Simulation summary

Formula  Symmetry  Functional  Average distance from the Ni site to its 12 nearest neighbors [Å]
Ni$_{2}$Pd$_{5}$  C2/m, no. 12  r²SCAN  2.683
Ru$_{4}$NiRh$_{3}$Co$_{6}$  Pm, no. 6  GGA-PBEsol  2.586